First-principles data

Crystal; Space group; Functional; Result; experiment
InGaTe3; Cc, #9; DFT (r2SCAN); "powder d 142 pm/V; largest d with pump and harmonic polarised alike 277 pm/V; Miller ratio 0.223 pm/V"; -
CaSbF5; Cc, #9; DFT (r2SCAN); "powder d 0.55 pm/V; largest d with pump and harmonic polarised alike 0.77 pm/V; Miller ratio 0.226 pm/V"; -
WMo2Se2S4; P3m1; DFT (r2SCAN); "powder d 9.83 pm/V; largest d with pump and harmonic polarised alike 14.4 pm/V; Miller ratio 0.009 pm/V"; -
B3 aluminum arsenide; -; DFT (r2SCAN); "powder d 22.2 pm/V; largest d with pump and harmonic polarised alike 30.4 pm/V; refractive index 2.865; Miller ratio 0.059 pm/V"; refractive index 3.18 (at the band-gap energy)
BABF (BaAl(BO3)F2); P-62c, #190; DFT (r2SCAN); "powder d 0.69 pm/V; largest d with pump and harmonic polarised alike 1.00 pm/V; Miller ratio 0.149 pm/V"; -
lithium trihydrogen selenite (Li(H2SeO3)(HSeO3)); Pc, #7; DFT (r2SCAN); "powder d 0.73 pm/V; largest d with pump and harmonic polarised alike 1.62 pm/V; Miller ratio 0.095 pm/V"; -
RbNbB2O6; Pmn21, #31; DFT (r2SCAN); "powder d 0.71 pm/V; largest d with pump and harmonic polarised alike 1.09 pm/V; Miller ratio 0.070 pm/V"; -
ZnGaAlSe4; I-4, #82; DFT (r2SCAN); "powder d 18.4 pm/V; largest d with pump and harmonic polarised alike 25.1 pm/V; Miller ratio 0.131 pm/V"; -
BaZn3ScGaO7; P63mc, #186; DFT (r2SCAN); "powder d 1.50 pm/V; largest d with pump and harmonic polarised alike 2.63 pm/V; Miller ratio 0.059 pm/V"; -
Mg2HgZnS4; I-42m, #121; DFT (r2SCAN); "powder d 9.17 pm/V; largest d with pump and harmonic polarised alike 12.5 pm/V; Miller ratio 0.135 pm/V"; -
Sr3Ga3Ge2NbO14; P321, #150; DFT (r2SCAN); "powder d 0.79 pm/V; largest d with pump and harmonic polarised alike 1.14 pm/V; Miller ratio 0.054 pm/V"; -
SrYSi4N7; P63mc; DFT (r2SCAN); "powder d 2.98 pm/V; largest d with pump and harmonic polarised alike 6.11 pm/V; Miller ratio 0.058 pm/V"; -
AgAsO2; C2, #5; DFT (r2SCAN); "powder d 2.27 pm/V; largest d with pump and harmonic polarised alike 3.72 pm/V; Miller ratio 0.080 pm/V"; -
BaGa2Se4; I422, #97; r²SCAN+rVV10; "powder d 0.00 pm/V; largest d with pump and harmonic polarised alike 0.00 pm/V"; -
selenium (Se); C2221, #20; DFT (r2SCAN); "powder d 33.7 pm/V; largest d with pump and harmonic polarised alike 46.1 pm/V; Miller ratio 0.103 pm/V"; -
CaSc2TiO6; R3, #146; DFT (r2SCAN); "powder d 2.62 pm/V; largest d with pump and harmonic polarised alike 3.92 pm/V; Miller ratio 0.061 pm/V"; -
potassium nickel(IV) periodate (KNiIO6); P312, #149; DFT (r2SCAN); "powder d 8.53 pm/V; largest d with pump and harmonic polarised alike 12.4 pm/V; Miller ratio 0.225 pm/V"; -
BeSeO3·H2O; P212121, #19; DFT (r2SCAN); "powder d 0.09 pm/V; largest d with pump and harmonic polarised alike 0.13 pm/V; Miller ratio 0.016 pm/V"; -
Zn3BeSe4; I-42m, #121; DFT (r2SCAN); "powder d 13.0 pm/V; largest d with pump and harmonic polarised alike 17.8 pm/V; Miller ratio 0.094 pm/V"; -
B3 aluminum phosphide; -; DFT (r2SCAN); "powder d 13.7 pm/V; largest d with pump and harmonic polarised alike 18.7 pm/V; refractive index 2.706; Miller ratio 0.054 pm/V"; refractive index 3.03 (near band-gap wavelength)
Ag2PbGeS4; Ama2, #40; DFT (r2SCAN); "powder d 19.1 pm/V; largest d with pump and harmonic polarised alike 31.0 pm/V; Miller ratio 0.063 pm/V"; -
Ba4B11O20F; Cmc21, #36; DFT (r2SCAN); "powder d 0.59 pm/V; largest d with pump and harmonic polarised alike 0.93 pm/V; Miller ratio 0.125 pm/V"; -
ordered InSe0.5S0.5; P3m1, #156; DFT (r2SCAN); "powder d 45.8 pm/V; largest d with pump and harmonic polarised alike 99.2 pm/V; Miller ratio 0.292 pm/V"; -
half-Heusler NbIrGe; -; DFT (r2SCAN); "powder d 70.4 pm/V; largest d with pump and harmonic polarised alike 96.1 pm/V; refractive index 4.351; Miller ratio 0.012 pm/V"; -
Ba2ZnSe2F2; P-4m2, #115; DFT (r2SCAN); "powder d 2.57 pm/V; largest d with pump and harmonic polarised alike 3.51 pm/V; Miller ratio 0.056 pm/V"; -
BaAgAuF6; C2, #5; DFT (r2SCAN); "powder d 4.77 pm/V; largest d with pump and harmonic polarised alike 7.72 pm/V; Miller ratio 0.158 pm/V"; -
Ag2InBS4; I-4, #82; DFT (r2SCAN); "powder d 32.5 pm/V; largest d with pump and harmonic polarised alike 44.4 pm/V; Miller ratio 0.164 pm/V"; -
AgZn2GaSe4; I-42m, #121; DFT (r2SCAN); "powder d 29.2 pm/V; largest d with pump and harmonic polarised alike 39.9 pm/V; Miller ratio 0.131 pm/V"; -
YAlTe3; Ama2, #40; DFT (r2SCAN); "powder d 14.4 pm/V; largest d with pump and harmonic polarised alike 27.6 pm/V; Miller ratio 0.080 pm/V"; -
ordered Mg0.5Cd0.5Te; P3m1, #156; DFT (r2SCAN); "powder d 20.7 pm/V; largest d with pump and harmonic polarised alike 48.0 pm/V; Miller ratio 0.068 pm/V"; -
wurtzite GaN; P63mc; DFT (r2SCAN); "powder d 2.33 pm/V; largest d with pump and harmonic polarised alike 3.55 pm/V; Miller ratio 0.027 pm/V"; -
Ga3O3(PO4); R3m, #160; DFT (r2SCAN); "powder d 0.26 pm/V; largest d with pump and harmonic polarised alike 0.34 pm/V; Miller ratio 0.024 pm/V"; -